Mn2Fe7 [P-3m1] | r²SCAN | electrons per atom (filled shells, Mn 3d): 5.7 | band centre from the Fermi level (filled shells, Mn 3d): -2.12 eV | electrons per atom (filled shells, Fe 3d): 6.7 | band centre from the Fermi level (filled shells, Fe 3d): -2.37 eV
CuC5NH3I4 [P-1] | r2SCAN+rVV10 | electron mass (at 16° from c): 0.54 m_e | electron mass (at 17° from the normal to the bc plane): 6.8 m_e | electron mass (normal to the ac plane): 43 m_e
Y<sub>10</sub>Si<sub>6</sub>B [P-31m] | r²SCAN | net magnetic moment: 0.0 μB/atom
CaCu<sub>2</sub>F<sub>6</sub> [I4/mmm] | r2SCAN+U | largest spin moment within a sphere: 0.77 μB
CeNH [F-43m] | r²SCAN | distance to the next conduction band: 0.00 eV | hole mass: 1.1 m_e | hole density of states mass: 5.7 m_e | effective density of valence states at 300 K: 3.4e+20 per cm³ | distance to the next valence band: 0.00 eV
Ba<sub>3</sub>PtO<sub>4</sub> [I4/mmm] | GW (G0W0@r2SCAN) | computed least direct gap: 3.25 eV | quasiparticle weight at valence top: 0.75 | quasiparticle weight at conduction bottom: 0.82 | computed band gap with spin-orbit coupling: 3.08 eV | computed least direct gap with spin-orbit coupling: 3.08 eV
Y<sub>4</sub>GaS<sub>3</sub> [I4/mmm] | r²SCAN | bulk modulus: 84 GPa
Hf<sub>2</sub>RhGa<sub>3</sub> [Cm] | r²SCAN | absorption of a small sphere in water (400 to 700 nm): 13 μm²/μm³ | absorption of a small sphere in water (700 to 1350 nm): 5.5 μm²/μm³